First-principles data

Calculations on the point defect V_Cu^× in monoclinic Cu2GeS3 (copper-rich environment) with DFT (r2SCAN) yield a formation energy of 0.46 eV.
Calculations on Co4Al3Si in Im-3m with DFT (r2SCAN) yield a root-mean-square Fermi velocity of 6.13 10⁵ m/s.
With DFT (r2SCAN), we obtain for K2Pb2Ge2O7 in P-3 a density of 5.43 g/cm³, an energy above competing phases of -42 meV/atom and a cohesive energy of 4.45 eV/atom.
With DFT (r2SCAN), we obtain for DyMo4Tc2Se8 in P-1 a formation energy of -0.81 eV/atom.
With DFT (r2SCAN), we obtain for Hf5Si3N in P6_3/mcm a density of 11.32 g/cm³, an energy above competing phases of -16 meV/atom, a cohesive energy of 6.77 eV/atom and a states at Fermi level of 0.30 per eV per atom.
Calculations on Na6ScTa3Si6O24 in P1 with hybrid DFT (HSE06) yield a calculated band gap of 5.55 eV.
Calculations on a (01-11) slab of Lu2O2S in P-3m1 with band alignment in G0W0 (on r2SCAN's bands) yield an ionisation energy by G0W0 of 6.83 eV and an electron affinity by G0W0 at the most stable face of 2.07 eV.
With RPBE, we obtain for a (110) slab of Zr3Sb in I-4 an adsorption energy of H by RPBE of -0.98 eV, an adsorption energy of OH by RPBE of -2.00 eV and an adsorption energy of H less that of OH by RPBE of 1.02 eV.
With r2SCAN, against HSE06's band edges, we obtain for the point defect Fe_i in Ca5Ga6O14 in Cmc2_1 a defect's donor level, below the conduction-band bottom of 1.03 eV, a defect's acceptor level, above the valence-band top of 4.16 eV and a defect's deepest level, from the nearer band edge of 1.59 eV.
With hybrid DFT (HSE06), we obtain for Y6RuO12 in R-3 a calculated least direct gap of 1.08 eV.
Calculations on C3H3O3N7 in P-1 with r2SCAN+rVV10 yield a magnetic moment of 0.00 μB/atom.
Calculations on Cd5ZnO6 in C2/m with DFT (r2SCAN) yield a density of 8.02 g/cm³, an energy above competing phases of 43 meV/atom and a cohesive energy of 3.25 eV/atom.
Calculations on MgMoO4 in I4_1/a with hybrid DFT (HSE06) yield a magnetic moment of 0.00 μB/atom.
Calculations on AgMgGaTe3 in C222_1 with HSE06+D3 yield a formation energy of -0.52 eV/atom.
With DFT (r2SCAN), we obtain for HfZrC2 in P4/mmm a formation energy of -1.04 eV/atom.
Calculations on CuSbAs2 in P2_1/c with DFT (r2SCAN) yield a magnetic moment of 0.00 μB/atom.
Calculations on Magnéli phase V5O9 in P-1 with hybrid DFT (HSE06) yield a calculated band gap of 0.77 eV. When it is measured, the band gap is 0.2 eV.
Calculations on a (0001) slab of TiAl4C4 in P-3m1 with DFT (r2SCAN) (remark: on the first side of (0001), next to Al and C) yield a barrier to splitting gaseous H2 in r2SCAN of 0.825 eV, an energy of H2's fragments side by side in r2SCAN of 0.37 eV and a transition-state energy for splitting H2 in r2SCAN of 0.82 eV.
With DFT (r2SCAN), we obtain for interstitial H in Mg3NpN4 in P2/c a binding energy of one added H atom of -0.48 eV, a volume that one added H atom takes up of 5.5 Å³ and a change of the cell's net moment with one H atom added of 1 μB.
Calculations on a (001) slab of HfRhGe in Pnma with DFT (r2SCAN) yield a surface energy of 2.09 J/m2.
Calculations on a (100) slab of HgZnSn2Sb4 in I-4 with r2SCAN+rVV10 yield an ionization potential of 4.94 eV.
Calculations on YHfN2 in R-3m with DFT (r2SCAN) yield a formation energy of -1.98 eV/atom.
With DFT (r2SCAN), we obtain for a (100) slab of PdGa6 in Cmcm a work function of 4.37 eV.
Calculations on Mg5VO6 in C2/m with hybrid DFT (HSE06) yield a calculated least direct gap of 3.33 eV, a density of 3.94 g/cm³ and an energy above competing phases of 10 meV/atom.
With DFT (PBEsol), we obtain for CaRu2B2 in I4/mmm a shear modulus of 48 GPa and a Young's modulus of 124 GPa.
With DFT (r2SCAN), we obtain for a (001) slab of TiTaN in P4/nmm (remark: on (001), O next to Ti, H to N and Ti) a barrier to splitting adsorbed H2O in r2SCAN of 0.46 eV and a transition-state energy for splitting H2O in r2SCAN of -0.073 eV.
Calculations on CuV2O6 in P-1 with r2SCANh yield a volume of 12.3 Å³/atom.
With r2SCAN+rVV10, we obtain for a (10-10) slab of Ni2BiSb in P-6m2 (spin-restricted) a surface energy of 1.04 J/m2.
Calculations on HfZr31Ga16 in Fmm2 with DFT (r2SCAN) yield a volume of 20.3 Å³/atom.
With G0W0@r2SCAN (with r2SCAN's spin-orbit coupling added), we obtain for ZrMo2O8 in P-3m1 a calculated least direct gap by G0W0 with spin-orbit coupling of 5.31 eV and a calculated excess of the least direct gap over the band gap by G0W0 with spin-orbit coupling of 0.06 eV.
Calculations on NaNiPt2O6 in C2/m with DFT (r2SCAN) yield a volume of 13.2 Å³/atom.
Calculations on G-phase Hf6Co7Al16 with DFT (r2SCAN) yield a volume of 14.6 Å³/atom.